Calculated properties

With r2SCAN, we obtain for the (100) surface of Th4Ge3N2 (space group C2/m) a surface energy γ of 1.2 J/m2.
Calculations on SnAg$_3$Te$_4$(100) (space group #121) with r2SCAN+rVV10 yield a surface energy γ of 0.3 J/m2.